Computed values

Ga3AlIn2Sb6 (Cm, #8) was studied in rev-vdW-DF2 (remark: doubtful: it includes the strain energy of another functional's geometry), where its energy of mixing from GaAlSb2 and GaInSb2 in the Cm structure equals 1.386 meV/atom.